{"compound": "iron-doped wurtzite AlN (25% of cation sites)", "system": "relaxed lattice parameters and positions (zero stress), one Al36Fe12N48 SQS, no configurational averaging", "method": "HSE06", "remark": "not checked against measurements; an electronic state is unsure", "cell parameter a [Å]": 3.143, "lattice constant c [Å]": 5.018}
{"compound": "perovskite BaTiO3 with 6 Sr for Ba and 6 Zr for Ti in 8 formula units", "system": "one quasi-random cell, stress-free, space group Cc, pseudocubic axes a ≤ b ≤ c", "method": "r²SCAN+rVV10", "remark": "not checked against measurements", "lattice parameter along the a axis [Å]": 4.074, "b lattice parameter [Å]": 4.074, "lattice parameter c [Å]": 4.089, "volume per formula unit [Å3]": 67.86}
{"compound": "Zr-doped layered hexagonal Al0.75Sc0.25N with charge-compensating cation vacancies (Zr on 6.25%, vacancies on 2.08% of cation sites), layers held flat", "system": "Al32Sc12Zr3N48 SQS supercell, one configuration, coherent with wurtzite (0001) at 0% biaxial strain", "method": "PBEsol", "remark": "not checked against measurements", "cell parameter a [Å]": 3.284, "lattice constant c [Å]": 4.479}
{"compound": "manganese-doped zinc blende ZnO, 33.3 at.% on the cation sublattice", "system": "relaxed lattice parameters and positions (zero stress), one Zn32Mn16O48 SQS, no configurational averaging", "method": "LDA", "remark": "not checked against measurements; an electronic state is unsure", "cell parameter a [Å]": 4.539}
{"compound": "perovskite BaTiO3 with 4 Ca for Ba and 4 Zr for Ti in 8 formula units", "system": "one quasi-random cell, stress-free, space group P1, pseudocubic axes a ≤ b ≤ c", "method": "LDA", "remark": "not checked against measurements", "lattice parameter along the a axis [Å]": 3.934, "b lattice parameter [Å]": 3.969, "lattice parameter c [Å]": 4.029, "volume per formula unit [Å3]": 62.91}
{"compound": "zb-AlN:Mg,Mo with Mg on 6.25% and Mo on 2.08% of cation sites", "system": "relaxed lattice parameters and positions (zero stress), one Al44Mg3MoN48 SQS, no configurational averaging", "method": "LDA", "remark": "not checked against measurements", "cell parameter a [Å]": 4.369}
{"compound": "zinc blende AlN with Be on 16.7% of the cation sites and Sn on 16.7% of the cation sites", "system": "stress-free, one quasi-random Al32Be8Sn8N48 cell", "method": "PBEsol", "remark": "not checked against measurements", "cell parameter a [Å]": 4.406}
{"compound": "wurtzite ZnO with Cd on 8.33% of the cation sites", "system": "(0001) film at +2% biaxial strain, one quasi-random Zn44Cd4O48 cell", "method": "LDA", "remark": "not checked against measurements", "cell parameter a [Å]": 3.282, "lattice constant c [Å]": 5.073}